First-principles data

DFT-r2SCAN run on cubic IrAl [Pm-3m], interstitial I atom, most favorable site, I coordination: 2 Al + 4 Ir, host Al off-lattice (remark: the real crystal is probably full of vacancies, unlike this ideal one) finished: smallest ħω of the three localized I modes in a rigid host lattice = 23 meV, I vibrational energy ħω (middle of three modes, frozen host lattice) = 24 meV, energy of the highest of the three local vibrational modes of I in a frozen host lattice = 36 meV